First-principles data

Mg₁₀MnBi₆Te₂ [P3m1] / DFT-HSE06 / computed minimum direct band gap 0.76 eV
BaSrRuNbO₆(100) [F4̄3m] / DFT-r2SCAN / γ_surf 1.25 J m-2
1T-cobalt ditelluride, double counting: fixed, kelvin: 600 / PBEsol+DMFT at 600 K with a fixed double counting / magnetic-ion contribution to the states at the poorer edge of the DMFT gap (0 if there is no gap or a wide band sets it) 0.00 %
Rb₃AgO [P6₃/mmc] / DFT-r2SCAN / mean atomic volume 36.6 Å³/atom
HfTiMnNiSi₂ [P31m] / r2SCAN+rVV10 / incompressibility 132 GPa
PtGaTaTe5 [P63mc] / r2SCAN+rVV10 / mean atomic volume 27.7 Å³/atom
CoNi₃Be₄ [I4/mmm] / DFT-r2SCAN / E_form -0.43 eV atom⁻¹
Ti₂TaS₅ [P3̄m1] / r2SCAN+rVV10 / E_form -1.51 eV atom⁻¹
Ti₄Mn₂N [Fd3̄m] / DFT-r2SCAN / shear modulus μ 83 GPa / E 203 GPa
Ti₂VAl [Cmcm] / DFT-r2SCAN / largest atom-resolved magnetic moment 1.94 μ_B / spontaneous magnetization 0.34 T / magnitude of the spin polarisation of the Fermi-level density of states 59 % / ferromagnetic stabilization energy relative to the lowest competing magnetic order 40 meV per magnetic atom
YNi₂Al₃ [P6/mmm] / DFT-r2SCAN / E_form -0.69 eV atom⁻¹
Ba6Hf3TaMoTcO18 [Pm] / DFT-r2SCAN / E_form -3.22 eV atom⁻¹
Mo₂Mn₂CuAl₂B₂ [Cmmm] / DFT-r2SCAN / largest atom-resolved magnetic moment 3.67 μ_B / spontaneous magnetization 0.00 T / magnitude of the spin polarisation of the Fermi-level density of states 0.00 % / ferromagnetic stabilization energy relative to the lowest competing magnetic order -170 meV per magnetic atom
LaCo₄Al(100) [Cmmm] / DFT-r2SCAN / work function 3.64 eV
Zr₂Fe [I4/mcm] / DFT-r2SCAN / largest atom-resolved magnetic moment 2.26 μ_B / spontaneous magnetization 0.32 T / magnitude of the spin polarisation of the Fermi-level density of states 29 % / ferromagnetic stabilization energy relative to the lowest competing magnetic order 16.4 meV per magnetic atom
BeSiP₂ [I4̄2d] / LAK / D_calc 2.43 g/cc / formation energy with respect to competing phases -147 meV per atom
Ca₄AuSb₃ [P3̄1m] / DFT-r2SCAN / D_calc 4.58 g/cc / formation energy with respect to competing phases 68 meV per atom / cohesive energy Ec 3.47 eV atom⁻¹
Sr₂ZnI₆ [Pc] / DFT-r2SCAN / D_calc 4.03 g/cc / formation energy with respect to competing phases 23 meV per atom / cohesive energy Ec 2.92 eV atom⁻¹
KLiLa₅MoTc₄O₁₈ [Pc] / DFT-HSE06 (remark: the magnetic order is undecided) / largest atom-resolved magnetic moment 1.63 μ_B / spontaneous magnetization 0.09 T / ferromagnetic stabilization energy relative to the lowest competing magnetic order -177 meV per magnetic atom
AsS₂(010) [P2₁] / r2SCAN+rVV10 / γ_surf 0.21 J m-2
Ca2PdGa7 [P-4m2] / DFT-r2SCAN / magnetization M 0.00 μB/atom
LaZr₃N₅ [C2/m] / DFT-r2SCAN / mean atomic volume 13.6 Å³/atom
CrGe₄ [I4/mmm] / DFT-r2SCAN (remark: the magnetic order is undecided) / magnetization M 0.53 μB/atom
CuSiO [C2] / DFT-r2SCAN / E_form -1.46 eV atom⁻¹